## Ru<sub>3</sub>NbAl<sub>2</sub> in #123
BLYP results
density of electronic states g(E) within roughly 0.2 eV on either side of the Fermi level: 0.391 states/eV per atom

## Ga<sub>3</sub>InN<sub>2</sub>As<sub>2</sub> in #6, (001) biaxial strain, ε = +2.25%
DFT-PBEsol results
density of electronic states g(E) within roughly 0.2 eV on either side of the Fermi level: 0.106 states/eV per atom
E(ε) − E(0): 9.555 meV atom⁻¹
mean in-plane stress (negative in compression): 3.877 GPa